DFT results

Within r²SCAN, LuMn3CoB (P6/mmm) is found to have an E<sub>f</sub> of -0.18 eV atom⁻¹.
Within r²SCAN, In<sub>2</sub>PaF<sub>7</sub> (C2/c) is found to have an E<sub>f</sub> of -3.18 eV atom⁻¹.